| compound | space group | case | method | remark | equilibrium activation energy of diffusion by Pd vacancies, from its most stable site (Pd-rich) [eV] | equilibrium activation energy of diffusion by Pd vacancies, from its most stable site (Si-rich) [eV] |
|---|---|---|---|---|---|---|
| hexagonal palladium silicide | P-62m | Fe in solid solution, Δμ<sub>i</sub> ≤ 0 and vacancy E<sub>f</sub> ≥ 0 as the only bounds on the rich limits, no limits from other compounds | optB86b-vdW on r²SCAN geometries | the same calculation in r2SCAN missed its lab check; this route is in doubt | 3.79 | 1.56 |